Calculated properties

* indium gallium oxide (amorphous, 1 In per 2 Ga), O atom (neighbours Ga at 1.81 Å (which has 4 O), Ga at 1.89 Å (6 O), In at 2.03 Å (5 O); 2.52 Å from the defect) at an O vacancy (charge 0; the missing O was bonded to 2 In and 2 Ga; nearest metals Ga at 1.8 Å, In at 1.8 Å, Ga at 2.2 Å, In at 2.8 Å and Ga at 3.5 Å): r2SCAN with half a core hole (remark: such values missed their lab check; a learned potential made the glass; includes a lasting rearrangement of the glass) chemical shift of the O K absorption edge onset vs. the same atom with the defect absent 0.03 eV, O K-edge XAS centroid shift vs. the same atom in the defect-free structure -0.13 eV